DFT results

crystal & symmetry & case & method & remark & result \\
\hline
SrFeCoSi$_{2}$ & I$\bar{4}$m2, No. 119 & - & BEEF-vdW & - & near-Fermi-level density of states (DOS, window half-width ≈ 0.2 eV) 0.612 states/eV per atom \\
TaNbCrRu & P4mm & (110) surface, 10.9 Å film & GGA-PBEsol & - & near-Fermi-level density of states (DOS, window half-width ≈ 0.2 eV) 0.999 states/eV per atom \\
IrZn$_{8}$ & - & (100) film, approx. thickness: 8 Å, orientation: {110} (parent cubic basis) & GGA-PBEsol & - & near-Fermi-level density of states (DOS, window half-width ≈ 0.2 eV) 0.320 states/eV per atom \\
MnP-type PtGe & - & - & GGA-PBEsol & - & near-Fermi-level density of states (DOS, window half-width ≈ 0.2 eV) 0.245 states/eV per atom \\
YZn4Ga2 & Cmmm & - & GGA-PBEsol & - & near-Fermi-level density of states (DOS, window half-width ≈ 0.2 eV) 0.281 states/eV per atom \\
Ca3RhIn3Ge2 & P-62m & - & WC & - & near-Fermi-level density of states (DOS, window half-width ≈ 0.2 eV) 0.605 states/eV per atom \\
Ta$_{6}$NbCo$_{6}$ & R$\bar{3}$m, No. 166 & (10$\bar{1}$1)-oriented surface, slab thickness = 8.4 Å & HSEsol & - & near-Fermi-level density of states (DOS, window half-width ≈ 0.2 eV) 0.753 states/eV per atom \\
NdZnAsO & P4/nmm, No. 129 & - & GGA-PBEsol & - & near-Fermi-level density of states (DOS, window half-width ≈ 0.2 eV) 1.450 states/eV per atom; electron spin polarization in an energy window around E$_{F}$ 99.47 %; maximum local spin moment 2.906 μB \\
Li2PtAl & F-43m & (110) surface, 10.6 Å film & GGA-PBEsol & - & near-Fermi-level density of states (DOS, window half-width ≈ 0.2 eV) 0.353 states/eV per atom \\
Ti$_{3}$Pd$_{7}$ & C2/m, No. 12 & - & HSE & - & near-Fermi-level density of states (DOS, window half-width ≈ 0.2 eV) 0.454 states/eV per atom \\
In$_{2}$Ga$_{2}$PSb$_{3}$ & R$\bar{3}$m, No. 166 & (11$\bar{2}$0)-oriented surface, slab thickness = 9.9 Å & HSE & doubtful & near-Fermi-level density of states (DOS, window half-width ≈ 0.2 eV) 0.333 states/eV per atom \\
BaLaTe$_{2}$ & R$\bar{3}$m, No. 166 & (10$\bar{1}$0)-oriented surface, slab thickness = 4.0 Å & GGA-PBEsol & - & near-Fermi-level density of states (DOS, window half-width ≈ 0.2 eV) 0.991 states/eV per atom \\